DFT results

Crystal & Space group & System & Theory & Remark & Work function Φ [eV] \\
\hline
Ru-Co-Ag compound RuCo2Ag & P3m1 & (11-20) surface, slab thickness = 3.9 Å & r2SCAN & - & 4.22 \\
Co-Pd compound CoPd3 & P4/mmm & (110) surface, slab thickness = 3.8 Å & HSE06 & - & 4.78 \\
La-Rh compound La2Rh & R-3m & (11-20) surface, slab thickness = 6.4 Å & r2SCAN & - & 2.79 \\
TiGe (titanium germanide) & - & film, in (001) orientation,, approximately 9 Å thick, with Hf on the outermost Ti sites & r2SCAN & - & 3.73 \\
Zr2Ge & P-62m & (10-10) surface, 6.4 Å film & HSE06 & - & 3.76 \\
Ru2PtAl3 & Cmmm & (010) surface, 12.6 Å film & r2SCAN & - & 4.81 \\
Sn3Se4 (tin selenide) & C2/m & (110) surface, slab thickness = 11.5 Å & LDA & - & 4.87 \\
CuP4 & P21/c & (010) surface, 4.8 Å film & WC & - & 4.82 \\
CaP3 (calcium phosphide) & C2/m & (100) surface, slab thickness = 7.9 Å & LDA & - & 4.27 \\
V3WAl2C2 (vanadium tungsten aluminum carbide) & P3m1 & (11-20) surface, slab thickness = 5.8 Å & SOGGA & - & 3.97 \\
TaMoSi (tantalum molybdenum silicide) & - & film, in (010) orientation,, thickness ≈ 12 Å, indexed as {100} in the underlying tetragonal cell & vdW-DF2 & - & 3.83 \\
Pt-Ni-Cu compound Pt2NiCu9 & P-3m1 & (0001) surface, slab thickness = 12.5 Å & HSE06 & doubtful: the k-mesh, or the interpolation on it, may be too coarse & 4.73 \\
NiNbO4 & C2/m & (100) surface, 11.4 Å film & r2SCAN+rVV10 & - & 6.38 \\
Ta-Ru-In compound TaRu2In & Fm-3m & (110) surface, slab thickness = 4.5 Å & r2SCAN & - & 4.64 \\
Sr-Ca compound Sr5Ca2 & C2/c & (001) surface, slab thickness = 15.9 Å & PBEsol & - & 2.58 \\
Mg-Pd-Ga compound MgPdGa & P-62m & (10-10) surface, slab thickness = 21.3 Å & r2SCAN+SOC & - & 4.27 \\